When Cl substituting for Br in Rb2PtBr2I4 in I4/mmm (1 in 8) is calculated with DFT (PBEsol), the energy of substitution is -0.15 eV.
When Ni substituting for Al (12-fold site) in Mn3Al10 in P63/mmc (1 in 20) is calculated with DFT (PBEsol), the energy of substitution is -0.35 eV.
When a Li(Ga) center in rhombohedral Ca3Ir2Ga in R-3c, #167 (1 of 4 replaced) is calculated with PET-OMAD-S (machine-learned potential), the energy of substitution is 1.74 eV.
When a Te(Bi) center (site 1 of 2) in triclinic BiAs2S4 in P1, #1 (1 of 4 replaced) is calculated with DFT (r2SCAN), the energy of substitution is 1.67 eV.
We ran r2SCAN+rVV10 on a W(Pt) center (site 3 of 3) in tetragonal Pt3Al in P4/mbm, #127 (1 of 24 replaced) and found that its energy of substitution is 1.37 eV.
We ran DFT (r2SCAN) on a Zn(Au) center in orthorhombic LaAuCuGa2 in Cmme, #67 (1 of 6 replaced) and found that its energy of substitution is 0.26 eV.
We ran vdW-DF2 on a Sb(Se) center (next to 2 Cd and 2 Hg) in monoclinic Cd2HgSe2Te in Cm, #8 (1 of 12 replaced) (remark: doubtful: it includes the strain energy of another functional's geometry) and found that its energy of substitution is 1.40 eV.
When a Sn(Ga) center in tetragonal Y2CuGa in P4/mmm, #123 (1 of 8 replaced) is calculated with hybrid DFT (HSE06) (remark: doubtful: it includes the strain energy of another functional's geometry), the energy of substitution is -0.19 eV.
When a Ni(Cu) center in hexagonal Ag3Cu in P-6m2, #187 (1 of 9 replaced) is calculated with hybrid DFT (HSE06) (remark: doubtful), the energy of substitution is 0.45 eV.
We ran DFT (PBEsol) on a Cl(Si) center (site 1 of 3) in open-framework Si (Si24) in Cmcm, #63 (1 of 60 replaced) and found that its energy of substitution is 1.71 eV.
When As substituting for Si (site 3 of 9) in SnSi3 in P3m1 (1 in 27) is calculated with DFT (r2SCAN), the energy of substitution is 0.07 eV.
When In substituting for Ag in Ag in Fm-3m (1 in 27) is calculated with r2SCAN+D3(BJ), the energy of substitution is -0.16 eV.
When Nb substituting for Hf in 1T-HfTe2 in P-3m1 (1 in 9) is calculated with r2SCAN+rVV10 (remark: doubtful: it includes the strain energy of another functional's geometry), the energy of substitution is 1.77 eV.
When a Si(As) center in triclinic La6As2P3Se in P-1, #2 (1 of 6 replaced) is calculated with DFT (LDA) (remark: doubtful: it includes the strain energy of another functional's geometry), the energy of substitution is 2.33 eV.
When a Ga(Ge) center in tetragonal Y2GeMoO8 in I-4, #82 (1 of 4 replaced) is calculated with DFT (r2SCAN), the energy of substitution is 2.17 eV.
We ran SevenNet-l3i5 (machine-learned potential) on a Pb(Ga) center in tetragonal Hf2TiGa2 in P4/mbm, #127 (1 of 12 replaced) and found that its energy of substitution is 1.51 eV.
When an Au(Cu) center (4-fold site) in tetragonal Ca2MgCu3As4 in P-4m2, #115 (1 of 12 replaced) is calculated with SevenNet-l3i5 (machine-learned potential), the energy of substitution is -0.29 eV.
We ran DFT (PBEsol) on an Al(Ge) center in orthorhombic MgPt7Ge2Bi2 in Fmmm, #69 (1 of 4 replaced) and found that its energy of substitution is -0.04 eV.
We ran r2SCAN+rVV10 on a Se(S) center (site 2 of 3) in trigonal Ga8Te5S3 in P3m1, #156 (1 of 9 replaced) and found that its energy of substitution is 0.06 eV.
We ran SevenNet-0 (machine-learned potential) on a Li(Ti) center (site 1 of 2) in orthorhombic BaTiO3 in C222_1, #20 (1 of 6 replaced) and found that its energy of substitution is 8.62 eV.
We ran DFT (PBEsol) on vanadium at a substitutional site in α-Cr (1 of 32 replaced) and found that its energy of substitution is -0.36 eV.
When a Sr(Mg) center (4-fold site) in trigonal Mg3Nb6O11 in P-3m1, #164 (1 of 6 replaced) is calculated with DFT (PBEsol), the energy of substitution is 0.37 eV.
We ran DFT (PBEsol) on a Na(Ag) center in chalcopyrite AgAlTe2 (1 of 8 replaced) and found that its energy of substitution is -1.03 eV.
We ran DFT (PBEsol) on N substituting for O (site 1 of 2) in KSrNb2O6 in Cmmm (1 in 18) and found that its energy of substitution is 3.14 eV.
We ran DFT (r2SCAN) on a Cu(Nb) center in hexagonal NbB2 (1 of 8 replaced) and found that its energy of substitution is 3.00 eV.
When a Cl(S) center (site 1 of 2) in orthorhombic BaSr2S3 in Immm, #71 (1 of 15 replaced) is calculated with SevenNet-0 (machine-learned potential), the energy of substitution is -0.58 eV.
When a Te(Sb) center in tetragonal In5AsSb4 in I-4, #82 (1 of 12 replaced) is calculated with DFT (PBEsol) (remark: doubtful), the energy of substitution is -0.26 eV.
When a Pt(Au) center (site 1 of 3) in triclinic ScAu3O6 in P-1, #2 (1 of 9 replaced) is calculated with r2SCAN+rVV10, the energy of substitution is -0.54 eV.
When a Pt(Ni) center in monoclinic WNi4 in C2/m, #12 (1 of 24 replaced) is calculated with optB86b-vdW (remark: doubtful: it includes the strain energy of another functional's geometry), the energy of substitution is -0.21 eV.
We ran MACE-MPA-0 (machine-learned potential) on an O(P) center in tetragonal In3NP2 in I-4m2, #119 (1 of 10 replaced) and found that its energy of substitution is -2.02 eV.
When P substituting for Si (site 13 of 13) in Ge2Si13C in Cm (1 in 39) is calculated with hybrid DFT (HSE06) (remark: doubtful: it includes the strain energy of another functional's geometry), the energy of substitution is 0.07 eV.
We ran DFT (r2SCAN) on a Co(Pd) center (next to 4 Mo and 8 Pd) in tetragonal MgMoPd6 in P4/mmm, #123 (1 of 24 replaced) and found that its energy of substitution is 0.73 eV.